Calculated properties

TaN (space group P-6m2) (WC-type structure, in shear on (10-10) along [0001], other stresses relaxed) was studied in r2SCAN meta-GGA, where its stiffness of the softest long-wavelength acoustic mode at a shear strain of 14% equals 53.4 GPa. adsorbed Al(CH$_{3}$)$_{2}$F on Mo(111) was studied in rev-vdW-DF2 (remark: this method missed its lab check), where its adsorption energy (negative values indicate binding) equals -3.02 eV and its formation energy relative to Al(s), CH$_{4}$(g), HF(g) and H$_{2}$(g) equals -3.12 eV. Within B2GP-PLYP-D3(BJ)//ωB97X-D3(BJ), the electron-induced heterolytic dissociation Co(SiH$_{3}$)(CO)$_{4}$ → Co(SiH$_{3}$)(CO)$_{3}$⁻ + CO⁺ in the gas phase (remark: not checked against measurements; the double hybrid and the other functionals disagree; spin-contaminated) is found to have a reaction threshold energy from thermochemistry at 0 K of 15.46 eV. the reaction C6H6* → cyclo[CCHCHCHCHCH]* + H* on Si-terminated Mo3Si(110) was studied in optB88-vdW//rev-vdW-DF2 (remark: not checked against measurements), where its surface reaction energy ΔE, each adsorbate in its own cell equals 0.38 eV. Within r2SCAN meta-GGA, YCu2Si2 (space group I4/mmm) (r2SCAN structure) is found to have a ballistic conductance per unit area across the (001) plane of 0.482 ×10¹⁵ S/m², a ballistic conductance per unit area across the (100) plane of 0.459 ×10¹⁵ S/m², a ballistic conductance per unit area across the (110) plane of 0.434 ×10¹⁵ S/m², a ballistic conductance per unit area across the (101) plane of 0.466 ×10¹⁵ S/m² and a ballistic conductance per unit area across the (111) plane of 0.441 ×10¹⁵ S/m². Within RPBE, coherently strained Rh on Pt(100) (remark: the same calculation in r2SCAN+rVV10 missed its lab check on wetting; the program warned about an electronic state) is found to have a film growth energy per atom for monolayer 2, referenced to the relaxed bulk metal of -0.04 eV and a film growth energy per atom for monolayer 3, referenced to the relaxed bulk metal of 0.03 eV. An O atom (bonded to 2 O) of intact adsorbed O3 on 0.25 ML O(fcc)/Ir(111)-(2×2) (surface concentration Γ = 0.98 nm⁻²) was studied in RPBE ΔSCF on r2SCAN+rVV10 geometries (remark: at best metastable, as a reacted form is lower), where its O 1s BE (vs. E$_{F}$, one-point calibration to experiment) equals 532.65 eV. the intermediate in the aqueous cleavage of the Si-N bond of Si(NHSiH3)(OH)2-NHSiH3 (a cluster model of silicon nitride) by HF2⁻ (3 further explicit waters, etchant at 1 mol/L, associative path; at this point: adduct) was studied in ωB97M-V/SMD//B3LYP-D4, where its Wiberg bond index of the Si–N bond to the leaving group equals 0.39, its partial charge on the central Si from IAO population analysis equals 1.84 e, its IAO atomic charge on the departing N atom equals -0.95 e and its Wiberg bond index (WBI) for the new Si-F bond equals 0.49.